Calculated properties

- H-terminated Si$_{0.5}$Ge$_{0.5}$(100)-(2×1) with one H per dimer atom, etch step (*Si)Si(OH)3 + H2O(g) + H2O(g) → *SiH + H2O(g) + Si(OH)4(g) (H2O breaking the last Si-Si back bond, with a second H2O as the proton's relay; once the site has reacted with 2 H2O), Si site with initial bond lengths Si–O 1.63, 1.64, 1.65 Å and Si–Si 2.36 Å, 2.36 Å bond cleaved, 1.22 nm² cell: RPBE//r2SCAN+rVV10 (remark: not checked against measurements; one random arrangement of the alloy) co-adsorption energy of both molecules before reaction (negative if bound) -0.40 eV
- Ge(110) with a single hydrogen atom chemisorbed on each first-layer germanium atom, etch step (*Ge)(*GeH)2GeF + HF(g) + H2O(g) → (*Ge)(*GeH)GeF2 + *GeH2 + H2O(g) (HF breaking the Ge-Ge chain bond, with H2O as the proton's relay), computational cell spanning 1.36 nm² in the surface plane: HSE06-D3(BJ)//r2SCAN+rVV10 with a ωB97M-V cluster correction (remark: not checked against measurements) co-adsorption energy of both molecules before reaction (negative if bound) -0.88 eV, reaction energy (from the separated reactants to the separated products) 0.48 eV, reaction energy (from the separated reactants to the adsorbed products, before desorption) 0.20 eV, desorption energy of the gaseous product 0.28 eV
- α-cristobalite SiO2(101) with 4.9 single silanols per nm², etch step (*O)2SiF2 + H2O(g) + H2O(g) → (*O)SiF2(OH) + *OH + H2O(g) (H2O breaking the Si-O back bond, with a second H2O as the proton's relay; once the site has reacted with 1 HF), 1.63 nm² cell: RPBE//r2SCAN+rVV10 (remark: not checked against measurements) co-adsorption energy of both molecules before reaction (negative if bound) -0.59 eV, reaction energy (from the separated reactants to the separated products) 0.27 eV, reaction energy (from the separated reactants to the separated products, at the best site found) -0.04 eV, reaction energy (from the separated reactants to the adsorbed products, before desorption) 0.01 eV, desorption energy of the gaseous product 0.26 eV
- hydroxylated anatase TiO$_2$ (001) surface, 4.7 terminal OH nm⁻², etch step *Ti + *OH + HCl(g) + H2O(g) → *Ti-Cl + H2O(g) + H2O(g) (HCl turning OH into H2O, with H2O as the proton's relay), simulation cell with a 1.28 nm² cross-section parallel to the surface: RPBE//r2SCAN+rVV10 (remark: not checked against measurements) co-adsorption energy of both molecules before reaction (negative if bound) -0.55 eV, reaction energy (from the separated reactants to the separated products) -0.06 eV, reaction energy (from the separated reactants to the adsorbed products, before desorption) -0.37 eV, desorption energy of both gaseous products 0.31 eV
- Si(110) with a single hydrogen atom chemisorbed on each first-layer silicon atom, etch step (*Si)SiF3 + HF(g) + NH3(g) → *SiH + NH3(g) + SiF4(g) (HF breaking the last Si-Si back bond, with NH3 as the proton's relay; once the site has reacted with 2 HF), computational cell spanning 1.25 nm² in the surface plane: RPBE//r2SCAN+rVV10 (remark: not checked against measurements) co-adsorption energy of both molecules before reaction (negative if bound) -0.50 eV
- hydroxylated (-111) facet of monoclinic HfO$_2$ carrying 2.3 terminal OH per nm², 2.3 bridging OH per nm² and 2.3 H$_2$O per nm², etch step *Hf + *OH + HCl(g) + H2O(g) → *Hf-Cl + H2O(g) + H2O(g) (HCl turning OH into H2O, with H2O as the proton's relay), simulation cell with a 1.31 nm² cross-section parallel to the surface: RPBE//r2SCAN+rVV10 (remark: not checked against measurements) co-adsorption energy of both molecules before reaction (negative if bound) -0.35 eV, reaction energy (from the separated reactants to the separated products) -0.46 eV, reaction energy (from the separated reactants to the adsorbed products, before desorption) -0.95 eV, desorption energy of both gaseous products 0.48 eV
- amorphous Al2O3 with 7.2 OH per nm², etch step *Al + *OH + HF(g) + H2O(g) → *Al-F + H2O(g) + H2O(g) (HF turning OH into H2O, with H2O as the proton's relay), 1.11 nm² cell: RPBE//r2SCAN+rVV10 (remark: not checked against measurements; one patch of a glass that a learned potential made; the surface is metastable, as it has a lower form) co-adsorption energy of both molecules before reaction (negative if bound) -0.73 eV, reaction energy (from the separated reactants to the separated products) -0.57 eV, reaction energy (from the separated reactants to the separated products, at the best site found) -0.76 eV, reaction energy (from the separated reactants to the adsorbed products, before desorption) -0.64 eV
- amorphous InGaZnO$_4$ with an OH coverage of 6.9 nm⁻², etch step *Ga + *OH + HF(g) + NH3(g) → *Ga-F + H2O(g) + NH3(g) (HF turning OH into H2O, with NH3 as the proton's relay, with its F going to Ga), simulation cell with a 1.16 nm² cross-section parallel to the surface: RPBE//r2SCAN+rVV10 (remark: not checked against measurements; one patch of a glass that a learned potential made; the surface is metastable, as it has a lower form) co-adsorption energy of both molecules before reaction (negative if bound) -0.89 eV, reaction energy (from the separated reactants to the separated products) -0.54 eV, reaction energy (from the separated reactants to the separated products, at the best site found) -0.43 eV
- a-Si$_2$N$_2$O (1.7 NH$_2$ nm⁻², 3.4 OH nm⁻², 3.4 NH nm⁻²), etch step (*NH)2(*O)Si(OH) + HF(g) + H2O(g) → (*NH)(*O)SiF(OH) + *NH2 + H2O(g) (HF breaking the Si-N back bond, with H2O as the proton's relay), at the Si atom initially bonded to two O (1.62, 1.66 Å) and two N (1.70, 1.73 Å), 1.73 Å bond cleaved, 1.18 nm² surface cell: RPBE//r2SCAN+rVV10 (remark: not checked against measurements; one patch of a glass that a learned potential made; one site of one small amorphous model; the surface is metastable, as it has a lower form) co-adsorption energy of both molecules before reaction (negative if bound) -0.69 eV, reaction energy (from the separated reactants to the separated products, at the best site found) -0.60 eV
- β-Si$_3$N$_4$(0001) slab capped with 6.0 NH$_2$/nm² and 6.0 NH/nm², etch step (*N)2(*NH)Si(OH) + HF(g) + H2O(g) → (*N)2(*NH)SiF + H2O(g) + H2O(g) (HF replacing OH, with H2O as the proton's relay), computational cell spanning 1.50 nm² in the surface plane: rev-vdW-DF2//r2SCAN+rVV10 (remark: not checked against measurements) co-adsorption energy of both molecules before reaction (negative if bound) -1.27 eV, reaction energy (from the separated reactants to the separated products) -0.23 eV, reaction energy (from the separated reactants to the adsorbed products, before desorption) -1.15 eV, desorption energy of both gaseous products 0.93 eV
- AlN(10-10), with one F on each top Al and one H on each top N, etch step *AlF + *N + HF(g) + H2O(g) → *AlF-F + *N-H + H2O(g) (HF splitting its H-F bond over AlF and N, with H2O as the proton's relay), 0.93 nm² cell: r2SCAN+rVV10 (remark: not checked against measurements) co-adsorption energy of both molecules before reaction (negative if bound) -1.27 eV, reaction energy (from the separated reactants to the separated products) 1.37 eV, reaction energy (from the separated reactants to the separated products, at the best site found) -0.03 eV, reaction energy (from the separated reactants to the adsorbed products, before desorption) 0.64 eV